Relaxed structures from a DFT study of these cases:
- WOCl4 adsorbed on a full inhibitor layer of (dimethylamino)trimethylsilane (bound by SiMe3(NMe2) → SiC5H14N* + ½ H2; 2.0 per nm²) on bare W(110)
- the reaction WOCl4 → WOCl3* + Cl* at a full inhibitor layer of (dimethylamino)trimethylsilane (bound by SiMe3(NMe2) → SiC5H14N* + ½ H2; 2.0 per nm²) on bare W(110)
- WOCl4 adsorbed on a full inhibitor layer of (dimethylamino)trimethylsilane (bound by SiMe3(NMe2) → SiC5H14N* + ½ H2; 2.0 per nm²), less one molecule per cell, on bare W(110)
- the reaction WOCl4 → WOCl3* + Cl* at a full inhibitor layer of (dimethylamino)trimethylsilane (bound by SiMe3(NMe2) → SiC5H14N* + ½ H2; 2.0 per nm²), less one molecule per cell, on bare W(110)

They can include metastable forms and reference structures, such as a clean host or a free molecule. Learned potentials proposed many of the starting structures, and made any amorphous part.

A slab (C15Cl4H42N3OSi3W85), relaxed in r2SCAN+rVV10 with the first 42 atoms held:
153
Lattice="12.9382 0 0 -5.9863 11.47 0 0 0 27.5" pbc="T T F"
W 3.862 0.273 6
W 11.586 0.819 6
W 6.373 1.365 6
W 1.159 1.912 6
W 8.883 2.458 6
W 3.669 3.004 6
W -1.545 3.55 6
W 6.179 4.096 6
W 0.965 4.643 6
W 8.69 5.189 6
W 3.476 5.735 6
W -1.738 6.281 6
W 5.986 6.827 6
W 0.772 7.374 6
W 8.497 7.92 6
W 3.283 8.466 6
W -1.931 9.012 6
W 5.793 9.558 6
W 0.579 10.104 6
W -4.635 10.651 6
W 3.09 11.197 6
W 0 0 8.235
W 7.724 0.546 8.235
W 2.51 1.092 8.235
W 10.235 1.639 8.235
W 5.021 2.185 8.235
W -0.193 2.731 8.235
W 7.531 3.277 8.235
W 2.317 3.823 8.235
W 10.042 4.37 8.235
W 4.828 4.916 8.235
W -0.386 5.462 8.235
W 7.338 6.008 8.235
W 2.124 6.554 8.235
W -3.09 7.101 8.235
W 4.635 7.647 8.235
W -0.579 8.193 8.235
W 7.145 8.739 8.235
W 1.931 9.285 8.235
W -3.283 9.832 8.235
W 4.441 10.378 8.235
W -0.772 10.924 8.235
W 5.793 9.544 10.436
W 3.863 0.276 10.468
W 11.591 0.819 10.466
W 6.372 1.387 10.461
W 1.159 1.913 10.479
W 8.887 2.463 10.487
W 3.661 2.978 10.48
W -1.547 3.565 10.464
W 6.187 4.113 10.468
W 0.98 4.642 10.466
W 8.682 5.176 10.513
W 3.479 5.737 10.455
W -1.759 6.276 10.491
W 5.981 6.823 10.467
W 0.775 7.373 10.512
W 8.481 7.893 10.469
W 3.271 8.457 10.496
W -1.936 9.016 10.465
W 0.59 10.114 10.479
W -4.623 10.671 10.478
W 3.072 11.191 10.474
W 10.296 1.666 12.595
W 5.084 2.182 12.597
W 2.382 3.796 12.6
W 4.822 4.912 12.584
W 4.59 7.652 12.62
W -0.61 8.318 12.606
W 7.114 8.749 12.566
W -3.316 9.828 12.572
W 4.424 10.336 12.601
W -0.745 10.948 12.589
W 6.94 11.447 12.611
W 7.781 0.526 12.664
W -0.19 2.698 12.652
W 7.548 3.294 12.729
W -0.426 5.373 12.696
W 2.104 6.545 12.715
W -3.122 7.058 12.658
W 2.54 1.061 12.839
W 10.004 4.367 12.767
W 7.291 6.072 12.787
W 1.876 9.26 12.85
O 0.783 6.181 14.234
C 9.498 0.315 14.27
C 1.475 2.631 14.369
H 4.328 10.946 14.446
H 0.4 2.963 14.578
H 10.094 1.201 14.667
C 8.465 3.714 14.7
Cl -1.704 7.605 14.693
H 2.026 3.524 14.779
H 9.363 4.392 14.854
H -4.128 9.918 14.936
H 6.74 11.012 14.924
N 2.825 0.31 15.132
H -2.348 9.862 15.148
H 4.917 0.254 15.16
H 8.774 2.779 15.175
N 7.123 6.252 15.189
H 4.998 6.41 15.225
H 4.895 3.895 15.27
W -0.612 5.473 15.345
H 5.893 7.944 15.278
H 8.268 8.018 15.26
N 2.032 9.467 15.293
H 3.983 8.668 15.43
H 4.226 1.847 15.476
H 2.683 7.463 15.498
C -3.267 10.359 15.457
H 6.671 1.272 15.562
C 5.878 6.908 15.636
H -0.044 9.798 15.593
C 4.103 0.782 15.667
Si 1.477 1.317 15.698
H 9.168 6.545 15.655
C -0.03 0.229 15.772
C 8.219 7.056 15.773
C 2.991 8.458 15.822
Si 2.574 11.144 15.753
H 12.018 0.838 15.911
Si 7.275 4.57 15.858
H 0.513 8.137 15.883
C 0.758 9.189 16.003
Cl -1.45 3.391 16.165
C 5.543 3.94 16.151
C 7.231 0.811 16.373
H -3.388 10.18 16.535
H 5.602 2.945 16.592
H 7.025 11.047 16.648
H 4.171 0.596 16.748
Cl 1.294 5.097 16.7
H 5.809 6.922 16.734
H 8.056 7.219 16.844
H 7.755 1.601 16.92
H 5.064 4.586 16.894
H 3.011 8.473 16.917
H 4.632 10.384 17.008
H 6.55 0.328 17.075
H 0.86 9.379 17.08
C 3.754 10.998 17.203
Cl -1.709 6.316 17.328
C 1.819 1.905 17.429
H 10.085 0.534 17.462
H 2.668 2.587 17.492
C 7.995 4.631 17.585
H 9.041 4.936 17.612
H 0.947 2.435 17.816
H 7.931 3.629 18.021
H 2.012 1.044 18.078
H 3.246 10.595 18.084
H 7.422 5.292 18.243

A slab (C15Cl4H42N3OSi3W85), relaxed in r2SCAN+rVV10 with the first 42 atoms held:
153
Lattice="12.9382 0 0 -5.9863 11.47 0 0 0 27.5" pbc="T T F"
W 3.862 0.273 6
W 11.586 0.819 6
W 6.373 1.365 6
W 1.159 1.912 6
W 8.883 2.458 6
W 3.669 3.004 6
W -1.545 3.55 6
W 6.179 4.096 6
W 0.965 4.643 6
W 8.69 5.189 6
W 3.476 5.735 6
W -1.738 6.281 6
W 5.986 6.827 6
W 0.772 7.374 6
W 8.497 7.92 6
W 3.283 8.466 6
W -1.931 9.012 6
W 5.793 9.558 6
W 0.579 10.104 6
W -4.635 10.651 6
W 3.09 11.197 6
W 0 0 8.235
W 7.724 0.546 8.235
W 2.51 1.092 8.235
W 10.235 1.639 8.235
W 5.021 2.185 8.235
W -0.193 2.731 8.235
W 7.531 3.277 8.235
W 2.317 3.823 8.235
W 10.042 4.37 8.235
W 4.828 4.916 8.235
W -0.386 5.462 8.235
W 7.338 6.008 8.235
W 2.124 6.554 8.235
W -3.09 7.101 8.235
W 4.635 7.647 8.235
W -0.579 8.193 8.235
W 7.145 8.739 8.235
W 1.931 9.285 8.235
W -3.283 9.832 8.235
W 4.441 10.378 8.235
W -0.772 10.924 8.235
W 5.792 9.543 10.435
W 3.862 0.276 10.47
W 11.59 0.819 10.466
W 6.372 1.386 10.461
W 1.16 1.915 10.479
W 8.887 2.463 10.487
W 3.661 2.978 10.479
W -1.547 3.565 10.465
W 6.187 4.114 10.467
W 0.979 4.642 10.466
W 8.682 5.176 10.514
W 3.479 5.737 10.455
W -1.758 6.275 10.491
W 5.981 6.823 10.467
W 0.775 7.372 10.511
W 8.483 7.894 10.471
W 3.27 8.457 10.497
W -1.935 9.016 10.463
W 0.59 10.114 10.479
W -4.625 10.673 10.475
W 3.072 11.191 10.474
W 10.297 1.665 12.596
W 5.08 2.183 12.595
W 2.382 3.795 12.599
W 4.822 4.912 12.583
W 4.59 7.65 12.619
W -0.607 8.315 12.603
W 7.111 8.75 12.565
W -3.312 9.824 12.571
W 4.428 10.337 12.605
W -0.745 10.951 12.592
W 6.937 11.448 12.6
W 7.783 0.526 12.664
W -0.189 2.695 12.656
W 7.547 3.292 12.725
W -0.427 5.372 12.699
W 2.105 6.543 12.716
W -3.116 7.055 12.66
W 2.526 1.065 12.846
W 10.004 4.367 12.768
W 7.291 6.072 12.786
W 1.878 9.257 12.849
O 0.796 6.157 14.236
C 9.5 0.318 14.273
C 1.479 2.648 14.382
H 4.331 10.95 14.45
H 0.397 2.962 14.583
H 10.098 1.2 14.672
C 8.463 3.705 14.698
Cl -1.682 7.62 14.702
H -2.665 9.775 14.741
H 2.017 3.555 14.777
H 9.358 4.385 14.855
H 4.879 0.047 15.124
N 2.795 0.285 15.13
H -4.408 10.034 15.138
H 6.653 11.162 15.058
H 8.773 2.77 15.172
H 4.887 3.866 15.245
N 7.124 6.24 15.183
H 5.002 6.415 15.228
H 8.289 7.994 15.242
H 5.909 7.943 15.288
N 2.048 9.46 15.291
W -0.618 5.494 15.35
H 4.014 8.696 15.415
C -3.39 10.331 15.37
H 6.62 1.218 15.535
H 4.331 1.689 15.462
H 2.735 7.468 15.489
C 4.117 0.638 15.646
H 9.174 6.514 15.64
C 5.887 6.904 15.639
H -0.034 9.748 15.605
Si 1.514 1.359 15.738
Si 2.566 11.144 15.749
Si 7.264 4.556 15.849
C 8.231 7.035 15.761
C 3.028 8.468 15.812
C -0.023 0.326 15.917
H 0.561 8.101 15.898
C 0.785 9.159 16.011
H 12.065 0.968 16.136
C 5.529 3.922 16.129
Cl -1.454 3.426 16.18
C 7.197 0.788 16.351
H -3.145 10.038 16.4
H 5.591 2.929 16.576
H 4.186 0.431 16.723
Cl 1.279 5.148 16.73
H 5.823 6.911 16.737
H 8.074 7.203 16.832
H 7.073 11.121 16.769
H 7.699 1.603 16.88
H 5.041 4.568 16.866
H 3.054 8.482 16.908
H 4.628 10.429 17.022
H 6.534 0.299 17.067
H 0.89 9.354 17.087
C 3.732 11.019 17.212
Cl -1.731 6.338 17.333
C 1.971 1.983 17.428
H 2.837 2.647 17.423
H 10.036 0.562 17.481
C 7.973 4.617 17.581
H 9.02 4.922 17.612
H 1.134 2.543 17.849
H 7.907 3.615 18.018
H 2.183 1.135 18.088
H 3.226 10.598 18.085
H 7.398 5.279 18.235

A slab (C15Cl4H42N3OSi3W85, net moment 1.4 μB), relaxed in r2SCAN+rVV10 with the first 42 atoms held:
153
Lattice="12.9382 0 0 -5.9863 11.47 0 0 0 27.5" pbc="T T F"
W 3.862 0.273 6
W 11.586 0.819 6
W 6.373 1.365 6
W 1.159 1.912 6
W 8.883 2.458 6
W 3.669 3.004 6
W -1.545 3.55 6
W 6.179 4.096 6
W 0.965 4.643 6
W 8.69 5.189 6
W 3.476 5.735 6
W -1.738 6.281 6
W 5.986 6.827 6
W 0.772 7.374 6
W 8.497 7.92 6
W 3.283 8.466 6
W -1.931 9.012 6
W 5.793 9.558 6
W 0.579 10.104 6
W -4.635 10.651 6
W 3.09 11.197 6
W 0 0 8.235
W 7.724 0.546 8.235
W 2.51 1.092 8.235
W 10.235 1.639 8.235
W 5.021 2.185 8.235
W -0.193 2.731 8.235
W 7.531 3.277 8.235
W 2.317 3.823 8.235
W 10.042 4.37 8.235
W 4.828 4.916 8.235
W -0.386 5.462 8.235
W 7.338 6.008 8.235
W 2.124 6.554 8.235
W -3.09 7.101 8.235
W 4.635 7.647 8.235
W -0.579 8.193 8.235
W 7.145 8.739 8.235
W 1.931 9.285 8.235
W -3.283 9.832 8.235
W 4.441 10.378 8.235
W -0.772 10.924 8.235
W 5.792 9.543 10.436
W 3.863 0.277 10.47
W 11.591 0.816 10.467
W 6.373 1.387 10.461
W 1.161 1.913 10.475
W 8.888 2.464 10.489
W 3.662 2.981 10.478
W -1.55 3.56 10.459
W 6.189 4.114 10.47
W 0.977 4.642 10.467
W 8.683 5.176 10.513
W 3.477 5.737 10.457
W -1.756 6.275 10.489
W 5.98 6.823 10.468
W 0.776 7.375 10.514
W 8.481 7.894 10.467
W 3.27 8.456 10.496
W -1.936 9.016 10.466
W 0.589 10.114 10.48
W -4.623 10.671 10.477
W 3.072 11.191 10.474
W 10.3 1.663 12.595
W 5.089 2.189 12.596
W -0.186 2.7 12.649
W 2.385 3.796 12.601
W 4.821 4.914 12.588
W -3.127 7.06 12.65
W 4.586 7.649 12.621
W -0.614 8.316 12.608
W 7.114 8.749 12.566
W -3.316 9.829 12.574
W 4.422 10.334 12.601
W -0.745 10.947 12.59
W 6.94 11.445 12.611
W 7.783 0.526 12.663
W 7.555 3.293 12.727
W -0.413 5.366 12.67
W 2.104 6.545 12.717
W 2.536 1.063 12.839
W 10.023 4.369 12.768
W 7.293 6.072 12.79
W 1.875 9.257 12.852
O 0.759 6.129 14.226
C 9.499 0.315 14.272
C 1.449 2.664 14.375
H 4.329 10.945 14.446
H 0.373 3.012 14.577
H 10.096 1.2 14.668
C 8.49 3.718 14.702
Cl -1.722 7.586 14.69
H 2.007 3.555 14.78
H 9.397 4.372 14.871
H -4.14 9.944 14.933
H 6.727 11.034 14.934
N 2.813 0.338 15.124
H -2.357 9.887 15.13
H 4.905 0.288 15.155
H 8.779 2.773 15.171
N 7.14 6.256 15.197
H 5.015 6.409 15.238
H 4.926 3.901 15.283
H 5.904 7.945 15.292
H 8.295 8.017 15.26
N 2.03 9.467 15.289
H 3.98 8.662 15.431
C -3.275 10.385 15.448
H 4.21 1.878 15.473
W -0.573 5.508 15.479
H 2.676 7.462 15.493
H 6.672 1.269 15.566
C 5.894 6.908 15.648
H -0.046 9.803 15.582
C 4.089 0.813 15.662
Si 1.462 1.343 15.698
H 9.183 6.543 15.679
C -0.043 0.255 15.779
C 8.236 7.061 15.782
C 2.986 8.456 15.819
Si 2.574 11.142 15.754
H 12.004 0.866 15.914
Si 7.303 4.574 15.865
H 0.505 8.139 15.866
C 0.753 9.19 15.993
C 5.574 3.94 16.164
Cl -1.442 3.441 16.302
C 7.229 0.805 16.376
H -3.388 10.204 16.526
H 5.632 2.942 16.599
H 4.157 0.625 16.743
H 5.828 6.919 16.746
H 7.011 11.079 16.659
Cl 1.37 5.152 16.765
H 7.748 1.593 16.93
H 5.097 4.582 16.91
H 8.064 7.234 16.85
H 3.002 8.468 16.915
H 4.631 10.377 17.007
H 6.545 0.318 17.072
H 0.851 9.372 17.071
C 3.753 10.992 17.204
C 1.815 1.924 17.429
Cl -1.633 6.42 17.426
H 10.087 0.527 17.465
H 2.665 2.604 17.493
C 8.037 4.641 17.586
H 9.081 4.954 17.607
H 0.945 2.454 17.821
H 7.985 3.639 18.022
H 2.007 1.06 18.074
H 3.245 10.587 18.084
H 7.464 5.298 18.247

A slab (C15Cl4H42N3OSi3W85), relaxed in r2SCAN+rVV10 with the first 42 atoms held:
153
Lattice="12.9382 0 0 -5.9863 11.47 0 0 0 27.5" pbc="T T F"
W 3.862 0.273 6
W 11.586 0.819 6
W 6.373 1.365 6
W 1.159 1.912 6
W 8.883 2.458 6
W 3.669 3.004 6
W -1.545 3.55 6
W 6.179 4.096 6
W 0.965 4.643 6
W 8.69 5.189 6
W 3.476 5.735 6
W -1.738 6.281 6
W 5.986 6.827 6
W 0.772 7.374 6
W 8.497 7.92 6
W 3.283 8.466 6
W -1.931 9.012 6
W 5.793 9.558 6
W 0.579 10.104 6
W -4.635 10.651 6
W 3.09 11.197 6
W 0 0 8.235
W 7.724 0.546 8.235
W 2.51 1.092 8.235
W 10.235 1.639 8.235
W 5.021 2.185 8.235
W -0.193 2.731 8.235
W 7.531 3.277 8.235
W 2.317 3.823 8.235
W 10.042 4.37 8.235
W 4.828 4.916 8.235
W -0.386 5.462 8.235
W 7.338 6.008 8.235
W 2.124 6.554 8.235
W -3.09 7.101 8.235
W 4.635 7.647 8.235
W -0.579 8.193 8.235
W 7.145 8.739 8.235
W 1.931 9.285 8.235
W -3.283 9.832 8.235
W 4.441 10.378 8.235
W -0.772 10.924 8.235
W -1.771 6.289 10.439
W 5.802 9.548 10.441
W 3.863 0.274 10.468
W 11.595 0.83 10.48
W 6.372 1.383 10.462
W 1.157 1.914 10.494
W 8.882 2.459 10.497
W 3.66 2.987 10.479
W -1.549 3.568 10.482
W 6.182 4.106 10.478
W 0.968 4.625 10.488
W 8.667 5.169 10.5
W 3.471 5.727 10.468
W 5.977 6.822 10.469
W 0.787 7.376 10.488
W 8.482 7.905 10.467
W 3.279 8.461 10.483
W -1.932 9.026 10.457
W 0.595 10.115 10.471
W -4.629 10.679 10.461
W 3.079 11.188 10.468
W 10.285 1.627 12.605
W 5.074 2.186 12.61
W 2.365 3.771 12.643
W 4.818 4.915 12.602
W -3.139 7.034 12.579
W 4.603 7.649 12.617
W -0.585 8.298 12.593
W 7.121 8.743 12.568
W -3.26 9.837 12.598
W 4.424 10.339 12.591
W -0.689 10.971 12.595
W -5.957 11.452 12.629
W 7.804 0.532 12.671
W 7.545 3.29 12.746
W -0.475 5.486 12.659
W 2.123 6.563 12.686
W 2.556 1.015 12.753
W -0.172 2.769 12.79
W 9.998 4.402 12.751
W 7.286 6.075 12.78
W 1.87 9.229 12.84
H 11.085 2.876 13.751
O 0.913 5.881 14.16
C 9.435 0.255 14.301
Cl -2.24 8.358 14.425
H 4.271 10.885 14.449
C 1.087 3.05 14.587
H 10.004 1.121 14.745
H 2.121 3.535 14.677
C 8.563 3.789 14.674
H 9.5 4.426 14.807
H 7.134 10.934 14.753
H 4.765 1.612 14.938
N 2.776 0.914 15.114
H 8.859 2.845 15.146
W -0.226 4.604 15.107
N 7.164 6.323 15.2
H 8.103 8.216 15.23
N 1.996 9.331 15.224
H 5.026 6.286 15.254
H 5.788 7.891 15.267
H 5.151 4.031 15.406
H 2.629 7.317 15.438
H 3.938 8.524 15.377
H -3.685 10.343 15.374
H -1.955 10.729 15.405
H 11.908 0.56 15.515
H 3.6 2.832 15.507
H -0.066 9.717 15.542
C -0.011 0.197 15.573
C 3.868 1.784 15.564
H 9.17 6.85 15.643
C 5.863 6.865 15.645
H 0.393 8.001 15.592
H 6.343 0.741 15.667
Si 1.217 1.6 15.739
C -2.946 11.067 15.71
C 8.169 7.255 15.756
C 2.942 8.312 15.756
Si 2.515 10.996 15.755
Si 7.481 4.68 15.902
C 0.693 9.01 15.867
C 5.817 3.962 16.266
C 7.101 0.538 16.417
Cl -1.496 3.025 16.407
H 5.912 2.913 16.54
Cl -1.38 6.196 16.477
H 7.013 11.034 16.467
H 4.147 1.554 16.598
H 7.531 1.492 16.736
H 5.8 6.896 16.742
Cl 1.568 5.041 16.762
H 7.985 7.424 16.824
H -2.964 11.126 16.806
H 2.95 8.322 16.851
H 4.616 10.26 16.931
H 0.784 9.041 16.961
H 5.353 4.483 17.107
C 3.726 10.842 17.174
H 6.645 0.072 17.293
H 10.042 0.379 17.449
H 9.36 5.193 17.493
C 1.477 1.881 17.569
C 8.342 4.807 17.554
H 2.323 2.53 17.785
H 0.598 2.349 18.009
H 8.404 3.797 17.974
H 1.627 0.917 18.065
H 3.26 10.396 18.057
H 7.771 5.412 18.265

A slab (C10Cl4H28N2OSi2W85), relaxed in r2SCAN+rVV10 with the first 42 atoms held:
132
Lattice="12.9382 0 0 -5.9863 11.47 0 0 0 25" pbc="T T F"
W 3.862 0.273 6
W 11.586 0.819 6
W 6.373 1.365 6
W 1.159 1.912 6
W 8.883 2.458 6
W 3.669 3.004 6
W -1.545 3.55 6
W 6.179 4.096 6
W 0.965 4.643 6
W 8.69 5.189 6
W 3.476 5.735 6
W -1.738 6.281 6
W 5.986 6.827 6
W 0.772 7.374 6
W 8.497 7.92 6
W 3.283 8.466 6
W -1.931 9.012 6
W 5.793 9.558 6
W 0.579 10.104 6
W -4.635 10.651 6
W 3.09 11.197 6
W 0 0 8.235
W 7.724 0.546 8.235
W 2.51 1.092 8.235
W 10.235 1.639 8.235
W 5.021 2.185 8.235
W -0.193 2.731 8.235
W 7.531 3.277 8.235
W 2.317 3.823 8.235
W 10.042 4.37 8.235
W 4.828 4.916 8.235
W -0.386 5.462 8.235
W 7.338 6.008 8.235
W 2.124 6.554 8.235
W -3.09 7.101 8.235
W 4.635 7.647 8.235
W -0.579 8.193 8.235
W 7.145 8.739 8.235
W 1.931 9.285 8.235
W -3.283 9.832 8.235
W 4.441 10.378 8.235
W -0.772 10.924 8.235
W 3.87 0.259 10.457
W 11.582 0.8 10.462
W 6.365 1.382 10.463
W 1.175 1.888 10.469
W 8.888 2.47 10.476
W 3.678 3.007 10.465
W -1.526 3.562 10.462
W 6.191 4.12 10.463
W 0.966 4.631 10.513
W 8.697 5.188 10.485
W 3.479 5.746 10.456
W -1.74 6.262 10.485
W 5.984 6.833 10.465
W 0.771 7.377 10.512
W 8.49 7.902 10.479
W 3.267 8.467 10.491
W -1.936 9.006 10.471
W 5.796 9.551 10.458
W 0.58 10.109 10.485
W -4.633 10.645 10.476
W 3.063 11.182 10.469
W 10.229 1.652 12.55
W 5.081 2.19 12.582
W 2.409 3.891 12.633
W 4.818 4.921 12.615
W -3.103 7.079 12.639
W 4.568 7.676 12.601
W -0.61 8.247 12.599
W 7.123 8.76 12.619
W -3.299 9.835 12.617
W 4.391 10.363 12.63
W -0.782 10.942 12.624
W 7.722 0.526 12.652
W 2.512 1.061 12.654
W -0.213 2.629 12.68
W 7.575 3.281 12.659
W 10.028 4.367 12.746
W 7.294 6.057 12.717
W 2.125 6.604 12.69
W 6.909 11.392 12.694
W -0.403 5.368 12.777
W 1.848 9.282 12.866
O 1.679 2.483 13.87
C 9.387 0.379 14.259
H 4.15 10.984 14.511
H 9.967 1.239 14.687
H 7.914 3.391 14.722
C 8.94 3.885 14.659
Cl 0.757 6.196 14.839
H -3.074 7.545 14.845
W 0.456 3.765 14.897
Cl -0.334 1.229 15.033
H 5.015 5.642 15.016
N 7.092 6.102 15.058
H 9.555 3.174 15.224
H 7.639 8.162 15.177
H 5.896 7.83 15.266
N 1.854 9.61 15.3
H 5.92 0.866 15.43
H 6.067 4.244 15.353
C 5.933 5.308 15.538
H -0.234 9.979 15.482
C 6.884 7.476 15.575
H 3.854 8.981 15.634
Si 8.659 5.414 15.687
C -3.044 6.817 15.686
H 2.669 7.681 15.673
Si 2.263 11.347 15.673
H -2.029 6.43 15.76
H 0.24 8.311 15.791
C 0.53 9.348 15.932
C 2.848 8.715 15.96
C 6.757 0.904 16.125
H 7.084 1.946 16.187
Cl 2.462 3.825 16.24
Cl -1.044 4.125 16.631
H 5.76 5.472 16.608
H -3.232 7.447 16.564
H 6.932 7.498 16.672
H 0.576 9.541 17.013
H 6.417 0.61 17.123
H 2.783 8.8 17.05
H 4.314 10.953 17.081
C 3.343 11.437 17.203
H 9.521 1.026 17.407
C 8.392 4.938 17.481
H 7.708 4.093 17.59
H 9.352 4.644 17.912
H 8.004 5.765 18.082
H 2.857 11.021 18.089

A slab (C10Cl4H28N2OSi2W85), relaxed in r2SCAN+rVV10 with the first 42 atoms held:
132
Lattice="12.9382 0 0 -5.9863 11.47 0 0 0 25" pbc="T T F"
W 3.862 0.273 6
W 11.586 0.819 6
W 6.373 1.365 6
W 1.159 1.912 6
W 8.883 2.458 6
W 3.669 3.004 6
W -1.545 3.55 6
W 6.179 4.096 6
W 0.965 4.643 6
W 8.69 5.189 6
W 3.476 5.735 6
W -1.738 6.281 6
W 5.986 6.827 6
W 0.772 7.374 6
W 8.497 7.92 6
W 3.283 8.466 6
W -1.931 9.012 6
W 5.793 9.558 6
W 0.579 10.104 6
W -4.635 10.651 6
W 3.09 11.197 6
W 0 0 8.235
W 7.724 0.546 8.235
W 2.51 1.092 8.235
W 10.235 1.639 8.235
W 5.021 2.185 8.235
W -0.193 2.731 8.235
W 7.531 3.277 8.235
W 2.317 3.823 8.235
W 10.042 4.37 8.235
W 4.828 4.916 8.235
W -0.386 5.462 8.235
W 7.338 6.008 8.235
W 2.124 6.554 8.235
W -3.09 7.101 8.235
W 4.635 7.647 8.235
W -0.579 8.193 8.235
W 7.145 8.739 8.235
W 1.931 9.285 8.235
W -3.283 9.832 8.235
W 4.441 10.378 8.235
W -0.772 10.924 8.235
W 0.951 4.651 10.446
W 3.889 0.285 10.483
W 11.582 0.813 10.501
W 6.371 1.371 10.451
W 1.154 1.931 10.481
W 8.884 2.454 10.49
W 3.661 2.988 10.487
W -1.55 3.543 10.471
W 6.174 4.092 10.49
W 8.687 5.182 10.48
W 3.466 5.721 10.47
W -1.75 6.27 10.465
W 5.986 6.824 10.457
W 0.777 7.391 10.479
W 8.489 7.905 10.471
W 3.285 8.464 10.466
W -1.933 9.023 10.472
W 5.805 9.557 10.454
W 0.595 10.106 10.476
W -4.622 10.656 10.47
W 3.08 11.182 10.475
W -0.187 2.8 12.637
W 7.585 3.251 12.648
W 4.834 4.936 12.58
W -0.429 5.44 12.595
W 2.125 6.555 12.598
W -3.101 7.099 12.616
W 4.604 7.654 12.592
W -0.607 8.168 12.596
W 7.117 8.782 12.604
W -3.324 9.776 12.639
W 4.395 10.309 12.633
W -0.74 10.948 12.62
W 7.761 0.473 12.653
W 2.523 1.095 12.688
W 10.242 1.611 12.671
W 2.286 3.81 12.744
W 9.996 4.392 12.711
W 7.32 6.052 12.743
W 6.942 11.452 12.671
W 5.109 2.234 12.798
W 1.88 9.221 12.793
C 9.272 0.205 14.342
H 4.128 10.866 14.511
Cl 12.149 1.482 14.611
C 8.966 3.744 14.635
Cl -2.401 11.008 14.613
H 7.953 3.225 14.717
O 4.909 2.25 14.809
H 9.743 1.035 14.9
W 3.084 2.372 14.857
H 5.123 5.801 15.063
N 7.22 6.067 15.111
H 9.595 3.017 15.167
H -2.707 7.188 15.183
N 1.852 9.218 15.179
H 6.039 4.297 15.337
Cl 2.421 4.624 15.27
H 2.586 7.247 15.341
H 6.229 7.921 15.325
H 7.995 8.037 15.339
H 0.291 7.804 15.359
H 3.837 8.493 15.417
H -0.249 9.497 15.374
C 5.998 5.361 15.57
H 5.939 0.423 15.69
Si 8.705 5.22 15.739
C 7.148 7.439 15.675
C 2.824 8.238 15.731
C 0.525 8.814 15.716
Si 2.263 10.909 15.725
H -1.898 5.89 16.041
C -2.841 6.441 15.976
C 6.789 0.377 16.363
H 7.106 1.411 16.531
Cl 1.862 1.616 16.679
H 5.852 5.486 16.65
H 7.131 7.409 16.773
H 2.77 8.206 16.825
H 0.537 8.8 16.814
H -2.99 6.982 16.917
H 4.408 10.342 16.929
C 3.45 10.803 17.176
H 0.486 11.439 17.326
H 9.641 0.355 17.51
H 7.567 3.804 17.48
C 8.324 4.59 17.47
H 9.243 4.168 17.89
H 3.021 10.268 18.028
H 7.999 5.383 18.148
